Calculated properties

According to revTPSS, ZrTa$_3$C$_4$ [Pm$\bar{3}$m] (remark: doubtful: it includes the strain energy of another functional's geometry) has an energy relative to the composition-weighted average of TaC and ZrC in their Fm$\bar{3}$m forms of -2.729 meV/atom.
According to SevenNet-l3i5 (machine-learned potential), TiO2 [P3121] has an E$_f$ of -3.01 eV atom⁻¹. Experiment gives TiO2 (phase not stated) a formation enthalpy of -944.7 kJ/mol (298 K).